First-principles data

We ran GGA-PBEsol on LiCuS (No. 216) and found that its compression modulus is 77 GPa. When RuCuAl (No. 216) is calculated with GGA-PBEsol, the compression modulus is 162 GPa. When MgO (F-43m) is calculated with PET-OMat-S (machine-learned potential), the compression modulus is 113 GPa. Experimentally, MgO (periclase, Fm-3m) has a bulk modulus of 159.9 GPa (single crystal, 298 K, isothermal, ultrasonic interferometry). When FePd3Cu3Al (P-4m2) is calculated with EAM (force field), the compression modulus is 138 GPa. We ran PET-OMat-S (machine-learned potential) on Ru3NiSi4 (R3) and found that its compression modulus is 206 GPa. When cubic PbHfO₃ (at a pressure of 5 GPa) is calculated with revTPSS, the compression modulus is 200 GPa. In the lab, PbHfO3 (orthorhombic perovskite, Pbam) at ambient pressure shows a bulk modulus of 142 GPa. When galena (PbS) (Fm-3m) is calculated with GGA-PBEsol, the compression modulus is 60 GPa. Experiment gives it a bulk modulus of 52.8 GPa. When Ga3PAsSb (P3m1) is calculated with PET-OMat-S (machine-learned potential), the compression modulus is 55 GPa.